First-principles data

compound, system, functional, remark, "forward-switching intrinsic Ec, from the steepest gradient of the energy–polarization path [MV/cm]", "theoretical intrinsic coercivity from the steepest slope of the polarization-reversal path, backward [MV/cm]"
"Al0.75Sc0.25N (wurtzite), Ga content 8.33% of cation sites", "(0001) film with εxx = εyy = -1% in the film plane, one Al32Sc12Ga4N48 SQS supercell, all dipoles reversed together via the layered hexagonal structure", GGA-PBEsol, the same calculation in r2SCAN+rVV10 missed its lab check; real films switch at far lower fields, 29.0, 28.7
ZrO2 (Pca2₁), "(001) film at +3% in-plane biaxial strain, single-domain switching, polar and nonpolar (spacer) layers trading places", r²SCAN, the same calculation in r2SCAN+rVV10 missed its lab check; real films switch at far lower fields, 34.2, 30.5
polar orthorhombic (Pca21) Hf0.5Zr0.5O2 with Ga on 3.12% of the cation sites and Ta on 3.12% of the cation sites, "0 GPa, one Hf15Zr15GaTaO64 quasirandom supercell, spatially uniform +P to −P switching, cross-plane oxygen motion through Pbcm", r²SCAN, the same calculation in r2SCAN+rVV10 missed its lab check; real films switch at far lower fields, 15.3, 15.0
polar orthorhombic (Pca21) HfO2 with Al on 3.12% of the cation sites and Nb on 3.12% of the cation sites, "0 GPa, one Hf30AlNbO64 quasirandom supercell, spatially uniform +P to −P switching, cross-plane oxygen motion through Pbcm", DFT-LDA, the same calculation in r2SCAN+rVV10 missed its lab check; real films switch at far lower fields, 17.7, 16.9
polar orthorhombic (Pca21) ZrO2 with Y on 6.25% of the cation sites and Nb on 6.25% of the cation sites, "film orientation (001), biaxial strain -2%, one Zr28Y2Nb2O64 SQS, switching path: uniform, via Pbcm, oxygen through the cation planes", r2SCAN+rVV10, this method missed its lab check; real films switch at far lower fields, 13.7, 13.5
wurtzite GaN with Lu on 8.33% of the cation sites, "(0001) film at +3% biaxial strain, one quasi-random Ga44Lu4N48 cell, uniform polarization reversal through the layered hexagonal structure", r2SCAN+rVV10, this method missed its lab check; real films switch at far lower fields, 30.8, 30.8
"GaN (wurtzite), Sc content 25% of cation sites", "fully relaxed, one Ga36Sc12N48 SQS, uniform switching through the layered hexagonal (P6_3/mmc) structure", r2SCAN+rVV10, this method missed its lab check; real films switch at far lower fields, 25.6, 25.4
wurtzite AlN with B on 8.33% of the cation sites, "(0001) film at +1% biaxial strain, one quasi-random Al44B4N48 cell, uniform polarization reversal through the layered hexagonal structure", r2SCAN+rVV10, this method missed its lab check; real films switch at far lower fields, 32.5, 32.5